Calculated properties

Calculations on I on Te's site in Hg2BeTe3 [Cmc21] (site 8b at 0.15 0.19 0.39, in the growth that favours it most) with r2SCAN+rVV10 with HSE06 band edges yield a ΔHf (EF = E_VBM + Eg/2) of 0.83 eV. With HSE06, we obtain for W on Mo's site next to a vacancy of S in 2H-MoS2 [P63/mmc] a (−1/0) CTL above the VBM of 0.82 eV and a (−1/0) CTL below the CBM of 0.62 eV. With r2SCAN, we obtain for the (101) surface of CaCrO4 [I41/amd] (ending in O over Cr, O and 2 O, from the bulk band edges) an electron affinity (EA) of 6.57 eV. With HSE06, we obtain for N on O's site in ZrSi2O6 [C2/c] (site 8f at 0.12 0.06 0.64) a (0/+1) CTL above the VBM of 1.03 eV, a (0/+1) CTL below the CBM of 5.76 eV, a (−1/0) CTL above the VBM of 2.60 eV and a (−1/0) CTL below the CBM of 4.18 eV. With r2SCAN+rVV10 with HSE06 band edges, we obtain for Pb on Bi's site in BiSbTe3 [R3m] (in the growth that favours it most) a ΔHf (EF = E_VBM + Eg/2) of -0.01 eV. With r2SCAN, we obtain for a layered perovskite strontium pyroniobate(010) slab [Cmc2_1] (O termination above Sr, O and Nb, from the bulk band edges) an ionization potential (IP) of 6.86 eV. With r2SCAN+rVV10 with HSE06 band edges, we obtain for Mg on Ag's site in Ag2MgSiTe4 [I-42m] (in the growth that favours it most) a formation energy (charge +1, Fermi level at VBM) of -0.10 eV and a formation energy (charge 0, Fermi level at VBM) of 1.30 eV. Calculations on interstitial O in triclinic Li8Ta2O9 [P-1] with r2SCAN with HSE06 band edges yield an unpaired electron number in the q = +2 state of 0.00, an unpaired electron number in the q = +1 state of 1, an unpaired electron number in the q = 0 state of 0.00, an unpaired electron number in the q = -1 state of 1 and an unpaired electron number in the q = -2 state of 0.00. Calculations on a H interstitial in monoclinic lithium orthoniobate [P2/c] with r2SCAN with HSE06 band edges (remark: further charges may be stable) yield an emission FWHM at room temperature for hole capture in charge state -1 of 1.08 eV. With CCSD(T) embedded in RPA+, we obtain for Mn diffusing interstitially in bixbyite indium oxide (q=+3, unpaired electrons: 4) (remark: r2SCAN's barrier changed by +0.40 eV from the smaller supercell to the larger, so it may not be converged in the cell's size; r2SCAN's value in the smaller cell, where this and the later corrections are taken, differs from the larger cell's by 0.40 eV; this method missed its lab check) an Em (3D) of 0.77 eV. Calculations on monoclinic PbAuF5 [C2/c] with r2SCAN+rVV10 yield an E_form of -1.79 eV per atom. With HSE06, we obtain for N on the Se site in tetragonal Be5Te3Se2 [I-4m2] a (−1/0) CTL above the VBM of 0.11 eV and a (−1/0) CTL below the CBM of 2.55 eV. With r2SCAN+rVV10, we obtain for a random alloy of In0.75Ga0.25Se [P63/mmc] an average NN distance d(In–In) of 2.77 Å, an average In–Ga bond length of 2.63 Å, an average In–Se bond length of 2.64 Å, an average NN distance d(Ga–Ga) of 2.49 Å and an average Ga–Se bond length of 2.47 Å. Calculations on an eta-Ta2N3(100) slab (N termination above Ta and N) with r2SCAN yield a work function φ of 5.23 eV. With r2SCAN with HSE06 band edges, we obtain for F on the O site in monoclinic BaSc2Si3O10 [P2_1/m] (site 4f at 0.15 0.61 0.49, in the growth that favours it most) (remark: further charges may be stable) a formation energy (charge +1, Fermi level at VBM) of -3.24 eV, a formation energy (charge 0, Fermi level at VBM) of 2.50 eV and a formation energy (charge -1, Fermi level at VBM) of 6.89 eV. With r2SCAN with HSE06 band edges, we obtain for Si on the P site in filled skutterudite CeFe4P12 [Im-3] (in the growth that favours it most) a formation energy (charge 0, Fermi level at VBM) of 1.26 eV and a formation energy (charge -1, Fermi level at VBM) of 1.27 eV. Calculations on rhombohedral barium hexafluoronickelate(IV) [R-3m] with r2SCAN+U yield an E_form of -2.69 eV per atom. With r2SCAN with HSE06 band edges, we obtain for a missing Mg atom in cubic Mg3Al2Si3O12 [Ia-3d] (in the growth that favours it most) (remark: further charges may be stable) a formation energy (charge +4, Fermi level at VBM) of 3.91 eV, a formation energy (charge +2, Fermi level at VBM) of 3.83 eV, a formation energy (charge 0, Fermi level at VBM) of 4.51 eV, a formation energy (charge -1, Fermi level at VBM) of 5.16 eV and a formation energy (charge -2, Fermi level at VBM) of 7.43 eV. With r2SCAN with HSE06 band edges, we obtain for Dy on the Hf site in monoclinic hafnium titanate [P2/c] a ZPL (e⁻ capture at q = 0) of 4.21 eV, an E_rel (e⁻ capture at q = 0) of 0.97 eV, an avg. phonon energy (e⁻ capture at q = 0) of 58 meV, a lower limit of the Huang-Rhys parameter for electron capture at q = 0 of 16.7, a classical barrier for nonradiative electron capture in the 0 charge state of 2.69 eV and a PL peak position for radiative electron capture by the 0 charge state of 3.23 eV. With HSE06, we obtain for a missing Sm atom in rhombohedral samarium oxyfluoride [R-3m] (remark: 4f levels left out) a (+1/+2) CTL above the VBM of 0.93 eV, a (+1/+2) CTL below the CBM of 5.31 eV, a (0/+1) CTL above the VBM of 1.74 eV and a (0/+1) CTL below the CBM of 4.50 eV. Calculations on a missing Cu atom in tetragonal CuHg2BS4 [I-4] (in the growth that favours it most) with r2SCAN with HSE06 band edges yield a ΔHf (EF = E_VBM + Eg/2) of 0.29 eV. Calculations on Zr on the Y site in monoclinic YMo2SbO9 [C2/c] (site 4e at 0 0.67 0.25) with HSE06 (remark: further charges may be stable) yield a (0/+1) CTL above the VBM of 3.51 eV and a (0/+1) CTL below the CBM of 0.72 eV. Calculations on the (10-11) surface of Y3ScO6 [R-3] (ending in half a plane of Y over O, from the bulk band edges) with HSE06 yield an ionization potential (IP) of 6.26 eV. Calculations on a H interstitial in orthorhombic CdZn3Se4 [Amm2] (in the growth that favours it most) with r2SCAN+rVV10 with HSE06 band edges yield a ΔHf (EF = E_VBM + Eg/2) of 1.87 eV.